Simulation summary

Formula & Space group & Theory & L* & a* (CIELAB colour) & b* coordinate in CIELAB colour space & C* \\
\hline
Fr2Hg2F7 & C2/m & DFT (r2SCAN) & 31 & 5 & -2 & 5 \\
Al3 Ca2 Ge1 Pt4 & P-4m2 & DFT (r2SCAN) & 83 & -5 & 5 & 7 \\